r2SCAN+rVV10 gives the etch step (*O)2SiF2 + H(g) → (*O)SiHF2 + *O• (H• breaking the Si-O back bond, from the Si side; once the site has reacted with 1 HF) on amorphous SiO2 with a surface OH density of 4.1 nm⁻² (at a site with one Si that starts bonded to F at 1.57, F at 1.58, O at 1.60 and O at 1.61 Å, whose 1.61 Å bond breaks, 1.45 nm² cell) (remark: its electronic state is in doubt; one patch of a glass that a learned potential made; one site of one small amorphous model; other bonds change too; the surface is metastable, as it has a lower form) a zero-point vibrational energy (ZPVE) contribution to the reaction energy from isolated reactants to product of 0.22 eV.